Calculated properties

Task: estimate the r²SCAN result for a Ga atom (neighbours O at 1.85, 1.87 and 1.88 Å; H at 1.61 Å; nearest metal Zn at 2.85 Å; 1.61 Å from the defect) at an O vacancy holding one H (charge -1; as H on metal; the missing O was bonded to 1 Ga and 2 Zn; nearest metals Zn at 1.6 Å, Zn at 1.9 Å, Ga at 2.0 Å, Zn at 2.9 Å and Ga at 3.3 Å) in amorphous In-Ga-Zn oxide (In:Ga:Zn = 1:1:2) (remark: not checked against measurements; a learned potential made the glass; it may ionize in a larger cell; metals trap two of the electrons, and in HSE06 such forms are almost never as stable as charge +1; without the cell's charged background, about 0.2 eV higher per unit of positive charge; with the core hole its sign may differ).
Answer: initial-state chemical shift of the Ga 1s binding energy from its mean in the defect-free film 0.07 eV and Ga 1s BE shift (initial state only, same atom, defective minus pristine) 0.34 eV

Task: estimate the HSE06 result for N on O's site in MgO (space group Fm-3m) (neutral, 1 unpaired electron).
Answer: on-site force constant of N along the softest direction 12.4 eV/Å², on-site force constant of N along the intermediate principal axis 14.3 eV/Å² and on-site force constant of N along the stiffest direction 14.3 eV/Å²